crystal; symmetry; case; theory; result
GaAlO₃; R3c; -; DFT (PBEsol); formation energy -2.51 eV/atom
MoVS3Te; -; sheet; DFT (PBEsol); density of states within about 0.2 eV of the Fermi level 0.680 states/eV per atom
W₂Mo₂SeTe₇; P3m1; -3% biaxial strain in the (0001) plane; rev-vdW-DF2; mean in-plane stress, positive in tension -5.386 GPa
In₂B₃As₅; Fmm2; at 0.5 GPa; rev-vdW-DF2; volume 19.2 Å³/atom